| formula | space group | theory | result |
|---|---|---|---|
| Ru1 Y1 Zn4 | F-43m, cubic | DFT (r2SCAN) | average volume per atom 15 Å^3/atom |
| Nb4Zn2C | Fd-3m | DFT (r2SCAN) | formation energy -0.3 eV/atom |
| Al6 Au12 Cu1 | R-3, rhombohedral | DFT (r2SCAN) | average Bader charge of Cu 0.33 e; average Bader charge of Au -0.99 e; average Bader charge of Al 1.92 e |
| Cd1 Dy2 Ge2 | P4/mbm, tetragonal | DFT (r2SCAN) | ε2 at 0.5 eV excluding the intraband (Drude) term 24; ε2 at 0.75 eV excluding the intraband (Drude) term 20; ε2 at 1 eV excluding the intraband (Drude) term 18; ε2 at 1.25 eV excluding the intraband (Drude) term 19; ε2 at 1.5 eV excluding the intraband (Drude) term 20; ε2 at 2 eV excluding the intraband (Drude) term 19 |
| Ga4 Ir1 Zr1 | Cmcm, orthorhombic | DFT (r2SCAN) | mean Bader basin volume V_Bader of Zr 15.6 Å^3; mean Bader basin volume V_Bader of Ir 21.8 Å^3; mean Bader basin volume V_Bader of Ga 16.0 Å^3 |
| Al2 Ca1 Zn3 | Cmcm, orthorhombic | DFT (r2SCAN) | Al quadrupolar coupling constant CQ (absolute value) 4.33 MHz; highest ν_NQR(Al) 1.24 MHz |
| Ba6 Ge2 Sn1 | Immm, orthorhombic | DFT (r2SCAN) | 4s orbital population per Ge atom (occupied states) 1.7; occupied Ge 4s band centre relative to the VBM -7.24 eV; 4p orbital population per Ge atom (occupied states) 4.0; occupied Ge 4p band centre relative to the VBM -1.08 eV |
| CH8N3O4PS | C2/c, monoclinic | r²SCAN+rVV10 shifted to the HSE06 gap | long-wavelength index of refraction 1.68; electronic part of the relative permittivity (εel) 2.81; refractive index at 589 nm 1.70; birefringence in the long-wavelength limit 0.043; birefringence at 589 nm 0.043; Abbe value 38 |
| As1 Na2 Nb1 O6 | C2/c, monoclinic | DFT (r2SCAN) | average volume per atom 14 Å^3/atom |
| Hf1 Si2 Ta2 | P4/mbm, tetragonal | DFT (r2SCAN) | maximum ρλ over the transport axes 34.6 ×10⁻¹⁶ Ω m² |
| Ni2 Pd1 Te2 | C2/c, monoclinic | DFT (r2SCAN) | formation energy -0.1 eV/atom |
| Cl2 O6 Pb3 Se2 | C2/c, monoclinic | DFT (r2SCAN) | average volume per atom 19 Å^3/atom |
| V2RuGa | Immm | DFT (r2SCAN) | magnetic moment per atom 0.0 μB per atom |
| Ho1 I6 Tl3 | C2, monoclinic | r²SCAN+rVV10 | effective hole mass parallel to b 0.48 m0; m* of holes at 2° from the normal to (100) 0.59 m0; mh at 2° to [001] 1.4 m0 |
| Ag2 Ca1 Ga3 | C2/m, monoclinic | DFT (r2SCAN) | formation energy -0.2 eV/atom |
| Ge2 La1 Ta1 V1 | I-4m2, tetragonal | DFT (r2SCAN) | largest sphere-integrated spin magnetisation 1.12 μ_B |